Calculated properties

VMnAl2 (space group F-43m) (-3% uniaxial strain along [110], other dimensions held) was studied in HLE17 (remark: doubtful: the gap is so narrow that the bands may be crossed or inverted), where its calculated band gap E_g equals 0.0 eV.
Within r2SCAN, Ti6O (space group P-31m) (ε_biax = +2% in the (11-20) plane, all other strains zero) is found to have a near-Fermi-level density of states (DOS, window half-width ≈ 0.2 eV) of 0.754 states/eV per atom, a strain energy of 12.24 meV atom⁻¹ and an average in-plane normal stress (+ tensile, − compressive) of 6.052 GPa.
Ru3Zn (space group I4/mmm) was studied in HSE06, where its calculated band gap E_g equals 0.0 eV.
Cu2CdVS2Se2 (space group Fmm2) was studied in r2SCAN, where its lowest Γ-point phonon frequency excluding acoustic modes (imaginary reported as negative) equals 56.82 cm^-1.
Within PBEsol, GaBNP (space group P3m1) is found to have an atomic volume of 12 A^3/atom.
Ru3As7P5 (space group P1) (+1% axial strain in the [010] direction) was studied in PBEsol (remark: doubtful), where its average electronic part of the relative permittivity equals 20.89 and its zero-frequency electronic refractive index (directional average) equals 4.571.
Rb2HfBr4I2 (space group C2/m) (-2.4% axial strain in the [010] direction) was studied in PBEsol, where its strain energy equals 1.197 meV atom⁻¹ and its uniaxial stress (tension positive) equals -0.463 GPa.
AuBiOSe (space group P4/nmm) was studied in rVV10 (remark: without LO-TO splitting), where its highest optical phonon frequency at Γ equals 385 cm^-1.